{"compound": "initially bare Mo(110), then modified (added N: 3.6 per nm²)", "system": "recoil ejection of MoN from the surface, kick along the outward normal to the group MoN as a whole with ligands that it shared with its neighbours, which has 10 Mo-Mo and 2 N-Mo bonds to the surface and whose Mo lies 1.08 Å below the highest atom, 0.84 nm² cell at 0 K, one trajectory after a recoil of 10.93 eV, the departing fragment being the kicked atoms with any ligands that hung on them, less any that have broken away", "method": "r2SCAN molecular dynamics", "restoring force on the departing fragment at 134.97 fs [eV/Å]": 1.25, "restoring force on the departing fragment at 199.18 fs [eV/Å]": 1.06, "restoring force on the departing fragment at 232.86 fs [eV/Å]": 0.23}
{"compound": "α-quartz SiO2(0001) with 9.7 geminal silanols per nm², 0.7 per nm² of which had OH swapped for Cl", "system": "recoil ejection of SiCl(OH) from the surface, SiCl(OH) given 21.83 eV along the outward surface normal as one unit, bound by 2 Si-O bonds, Si 1.60 Å beneath the top atom, 1.44 nm² cell, T = 0 K, one MD run, leaving fragment counted as the kicked atoms and any ligands that stayed on them, without those that detached", "method": "r2SCAN molecular dynamics", "restoring force on the departing fragment at 7.49 fs [eV/Å]": 8.19, "restoring force on the departing fragment at 15.15 fs [eV/Å]": 9.30, "restoring force on the departing fragment at 24.83 fs [eV/Å]": 8.87, "restoring force on the departing fragment at 35.63 fs [eV/Å]": 7.67, "restoring force on the departing fragment at 50.92 fs [eV/Å]": 1.41, "restoring force on the departing fragment at 68.92 fs [eV/Å]": 2.94}
{"compound": "p(2×2)-reconstructed Si(100) slab (initially adsorbate-free, tilted dimers) with Cl added at a surface density of 8.5 nm⁻²", "system": "recoil ejection of Cl from the surface, kick along the outward normal to the Cl atom, which has 1 Cl-Si bond to the surface and is outermost, 1.18 nm² cell at 0 K, one trajectory after a recoil of 4.509 eV, the departing fragment being the kicked atoms with any ligands that hung on them, less any that have broken away", "method": "r2SCAN molecular dynamics", "remark": "may be off, as the trajectory didn't conserve energy well", "restoring force on the departing fragment at 10.49 fs [eV/Å]": 2.28, "restoring force on the departing fragment at 23.27 fs [eV/Å]": 2.64, "restoring force on the departing fragment at 39.39 fs [eV/Å]": 2.66, "restoring force on the departing fragment at 105.2 fs [eV/Å]": -1.06, "restoring force on the departing fragment at 176.65 fs [eV/Å]": 0.15, "restoring force on the departing fragment at 243.97 fs [eV/Å]": 0.55}
{"compound": "fluorinated monoclinic ZrO2(001) with a bridging-F coverage of 7.5 nm⁻²", "system": "recoil ejection of Zr from the surface, kick along the outward normal to the Zr atom, which has 4 Zr-O and 2 Zr-F bonds to the surface and lies 1.14 Å below the highest atom, 1.07 nm² cell at 0 K, one trajectory after a recoil of 13.94 eV, the departing fragment being the kicked atoms with any ligands that hung on them, less any that have broken away", "method": "r2SCAN molecular dynamics", "restoring force on the departing fragment at 141.26 fs [eV/Å]": 2.88, "restoring force on the departing fragment at 186.18 fs [eV/Å]": 2.36, "restoring force on the departing fragment at 235.54 fs [eV/Å]": -0.44}